First-principles data

Compound & Symmetry & Theory & ΔEf [eV per atom] \\
\hline
pseudocubic Si3P4 & P-43m & DFT-r2SCAN & -0.14 \\
Co2LaAs2 & I4/mmm, tetragonal & DFT-r2SCAN & -0.76 \\
USe2Cl2 & C2/m, monoclinic & r2SCAN+rVV10 & -1.60 \\
SnZnNa2S4 & I-4, tetragonal & r2SCAN+rVV10 & -0.98 \\
LiLaBi3 & Pbcm & r2SCAN+rVV10 & -0.69 \\
Sn2AgPtSr2 & Pmc2_1, orthorhombic & r2SCAN+rVV10 & -0.73 \\
Zn5Te4S & Imm2 & r2SCAN+rVV10 & -0.59 \\
GaSb3O6 & Cmc21 & DFT-HSE06 & -1.31 \\
V6NaSe8 & R-3, rhombohedral & r2SCAN+rVV10 & -0.95 \\
Ga4Ni3Li & R-3m, rhombohedral & DFT-r2SCAN & -0.36 \\
BiAcSe & I4/mmm, tetragonal & r2SCAN+rVV10 & -1.70 \\
Ag16Cd7Ge8MoTe8Se24 & Cm & r2SCAN+rVV10 & -0.25 \\